Simulation summary

[r²SCAN+rVV10] Ti6AuZn (space group Pm-3): formation energy = -0.25 eV/atom
[rev-vdW-DF2] 2H-NbSe2 (space group No. 194): formation energy = -0.86 eV/atom
[r²SCANh] Sr16InRh7Ta8O48 (space group I4/m): formation energy = -2.80 eV/atom
[r²SCAN] GaSiO3 (space group No. 15): formation energy = -2.32 eV/atom
[r²SCAN+rVV10] BaBe(AsO4)F (space group No. 9): formation energy = -2.70 eV/atom
[r²SCAN] K2Ta15O32 (space group No. 148): formation energy = -2.92 eV/atom
[r²SCAN] Ca6GeO8 (space group No. 225): formation energy = -2.95 eV/atom
[PBEsol] UZrC2 (space group No. 166): formation energy = -0.52 eV/atom